Calculated properties

r2SCAN+rVV10 predicts that Au2CSe (P1) has a magnetic moment of 0.00 μB/atom. r2SCAN predicts that VMo2Ge2 (P4/mbm) has a magnetic moment of 0.00 μB/atom. r2SCAN+rVV10 predicts that CeNb2Sb4 (P21/m) has a magnetic moment of 0.00 μB/atom. r2SCAN predicts that BaO5Zn4 (Pmn2_1, orthorhombic) has a magnetic moment of 0.00 μB/atom. r2SCAN+rVV10 predicts that GeO7Sb2 (Pnma, orthorhombic) has a magnetic moment of 0.00 μB/atom. r2SCAN predicts that AgAlO4Zn2 (I-42m, tetragonal) has a magnetic moment of 0.00 μB/atom. r2SCAN predicts that CaCuNiTe3 (Pm, monoclinic) has a magnetic moment of 0.00 μB/atom. r2SCAN gives BErFe4 (P6/mmm, hexagonal) (remark: 4f moments left out) a magnetic moment of 1.40 μB/atom. When it is measured, the saturation moment per atom is 0.347 μB (CeCo4B type, 4.2 K). r2SCAN predicts that Sr2LaGaS5 (Ccce) has a magnetic moment of 0.00 μB/atom. PBEsol predicts that Ca3Mn8NaSi8 (P4/mmm, tetragonal) has a magnetic moment of 0.00 μB/atom. r2SCAN+rVV10 gives Bi2S5Sn (Pbam, orthorhombic) a magnetic moment of 0.00 μB/atom. r2SCAN gives BaBiSbSe2 (Cm, monoclinic) a magnetic moment of 0.00 μB/atom. r2SCAN predicts that Hf6MnTe2 (P-62m, hexagonal) has a magnetic moment of 0.24 μB/atom. r2SCAN predicts that Sc2Se4Zn spinel has a magnetic moment of 0.00 μB/atom. r2SCAN+rVV10 gives AlGa2InO6 (P2_1/c, monoclinic) a magnetic moment of 0.00 μB/atom. r2SCAN gives Ga7Ge2 (C2/m, monoclinic) a magnetic moment of 0.00 μB/atom. r2SCAN predicts that BaBiF7Sn (P4/nmm, tetragonal) has a magnetic moment of 0.00 μB/atom. r2SCAN predicts that Y2Ti2O7 (C2/m) has a magnetic moment of 0.00 μB/atom. r2SCAN+U predicts that GaO6V2 (Cm, monoclinic) (remark: the magnetic order is undecided) has a magnetic moment of 0.11 μB/atom. r2SCAN predicts that BaO5Sn2 (C2/c, monoclinic) has a magnetic moment of 0.00 μB/atom. r2SCAN+U gives Au2O5TiZr (P-1, triclinic) a magnetic moment of 0.00 μB/atom. PBEsol predicts that LiNi (P-6m2, hexagonal) has a magnetic moment of 0.00 μB/atom. r2SCAN predicts that NY3 (R-3, rhombohedral) has a magnetic moment of 0.00 μB/atom. r2SCAN+rVV10 gives Al4C5Si2 (R-3m, rhombohedral) a magnetic moment of 0.00 μB/atom.